Calculations on neutral V$_\text{F}$ (site 4 of 6) in CsF$_6$GaSn [No. 1] (27-atom cell) with HSE06 yield a calculated largest gap near E$_F$ of 2.038 eV, a calculated electronic gap between occupied and empty levels of 1.722 eV, a M$_{tot}$ per cell of 1 μ_B and a maximum site-projected spin moment of 0.107 μ_B.

Calculations on Se$_2$Te [No. 5] with EV93 yield a median photon energy of the optical transitions of 1.877 eV.

Calculations on Ag$_2$Cu$_7$ [No. 71] with EAM (force field) yield a polycrystalline shear modulus in the Voigt-Reuss-Hill approximation of 36.99 GPa, a Young's modulus (Voigt–Reuss–Hill average) of 101.5 GPa, a polycrystalline Poisson's ratio ν (Hill average) of 0.372, a v$_L$ (polycrystal) of 4.411 km s⁻¹, an aggregate shear-wave velocity V$_S$ of 1.991 km s⁻¹ and a Debye temperature derived from elastic moduli of 283.8 K.

With HSE06, we obtain for Cu$_2$Ga$_4$P$_2$SSe$_3$ [No. 5] a bulk modulus B of 74 GPa.

Calculations on neutral V$_\text{Ga}$ in CoGaRuZr [No. 216] (32-atom cell) with HSE06 yield a density of electronic states g(E) within roughly 0.4 eV on either side of the Fermi level of 0.308 states/eV per atom.

Calculations on MgZr$_3$ [No. 59] with MS-B86bl yield an atomic volume of 22.8 A^3/atom.

With LDA, we obtain for Sn$_\text{Ge}$ in A15 GeV$_3$ [No. 223] (1 in 8) (remark: doubtful: it includes the strain energy of another functional's geometry) a substitution energy of 1.29 eV.

Calculations on Cl$_\text{Te}$ (site 1 of 3) in GeTe$_2$Y$_3$ [No. 12] (1 in 12) with r2SCAN yield a density of electronic states g(E) within roughly 0.4 eV on either side of the Fermi level of 0.344 states/eV per atom.

Calculations on the (110) Al$_3$Fe$_2$Ru surface [No. 123] (4.1 Å film) with r2SCAN yield a density of electronic states g(E) within roughly 0.2 eV on either side of the Fermi level of 0.754 states/eV per atom, a degree of spin polarisation around E$_F$ of -32.53 % and a maximum site-projected spin moment of 2.629 μ_B.

Calculations on Al$_4$BGa$_3$N$_8$ [No. 8] with HSE06 yield a cell length a of 9.903 angstrom, a lattice constant b of 6.134 angstrom and a unit-cell parameter c of 7.258 angstrom.

With r2SCAN, we obtain for a thin (10-10)-oriented layer of Cu$_2$MgSc (about 11 Å thick (on the ordered crystal's own axes), with Ag for the outermost Cu) a density of electronic states g(E) within roughly 0.2 eV on either side of the Fermi level of 0.687 states/eV per atom.

With optB88-vdW, we obtain for AgRuScY [No. 99] a density of electronic states g(E) within roughly 0.2 eV on either side of the Fermi level of 0.631 states/eV per atom.

With PET-OMat-S (machine-learned potential), we obtain for neutral V$_\text{Ta}$ (site 1 of 3) in C$_2$MoTa$_3$ [No. 156] (24-atom cell, from the pure elements) a ΔE$_f$ of 4.45 eV.

With r2SCAN, we obtain for Br$_\text{Se}$ (site 3 of 3) in Se$_8$Ti$_5$ [No. 12] (1 in 16) a substitution energy of 0.28 eV.

With r2SCAN+SOC, we obtain for InLa$_2$Rh$_2$ [No. 127] (remark: doubtful) a density of electronic states g(E) within roughly 0.2 eV on either side of the Fermi level of 0.530 states/eV per atom.

With PBEsol, we obtain for Cd substituting for Sc (site 2 of 2) in Y2Sc4InN7 [R-3m] (1 in 12) (remark: doubtful) a M$_{tot}$ per cell of 0.293 μ_B and a maximum site-projected spin moment of 0.025 μ_B.